Calculated properties

Task: estimate the LAK result for tetragonal AlCu2Mg8Zn in P422 (remark: doubtful: it includes the strain energy of another functional's geometry).
Answer: enthalpy of mixing ΔH_mix from the I422 end members Mg4CuZn and Mg4CuAl 1.153 meV/atom